monoclinic CaSn2Br6 [C2/m], atomically thin sheet, 1-layer-thick film; r2SCAN+rVV10; valence band maximum below the vacuum level 6.66 eV
monoclinic Cd4ZnHgS6 [Cm]; r2SCAN; conduction-band effective mass 0.14 m_e
ZrCo2Ni4 [I4/mmm]; BEEF-vdW; density of states N(E) averaged over approximately EF ± 0.2 eV 1.076 states/eV per atom; DOS spin polarization near EF -45.89 %; largest on-site spin moment 1.488 μB
trigonal TaMo3S7Se [P3m1], Br incorporated on the S sublattice (site 3 of 7), on 1 of 28 sublattice sites; optB86b-vdW; density of states N(E) averaged over approximately EF ± 0.4 eV 0.140 states/eV per atom
trigonal YScPd2Ga2 [P-3m1]; r2SCAN; volume per atom 18.6 Å^3/atom
monoclinic Sn4Ge4S3Se5 [Pm], P incorporated on the S sublattice (site 2 of 3), on 1 of 6 sublattice sites; r2SCAN (remark: doubtful: it includes the strain energy of another functional's geometry); substitution energy 1.52 eV
hexagonal Mo2Ga2C [P63/mmc], O incorporated on the C sublattice, 25% O doping; PBEsol (remark: doubtful: the cells may differ in a second way, such as a distortion that only some of them made, so their differences needn't come from the stated change); density of states N(E) averaged over approximately EF ± 0.4 eV 0.471 states/eV per atom
orthorhombic AgNi2Cu2 [Fmm2]; PBEsol; volume per atom 12.0 Å^3/atom
CsLaTe2 [R3m], (11-20) surface, 11.7 Å film; SG4 (remark: doubtful: it includes the strain energy of another functional's geometry); surface energy σ 0.40 J/m^2
monoclinic Sc3GeTe2 [C2/c], (010) surface, 6.0-Å-thick slab; HSE06; calculated energy band gap 0.00 eV
monoclinic Ca2Pd6Ga [C2/m]; r2SCAN; Debye temperature from elastic constants 267.6 K
AlZn7S5Te3 [P1], far pair; PBEsol (remark: doubtful: the reference from which the result counts may be unsound); pair association energy (negative favors association) 0.031 eV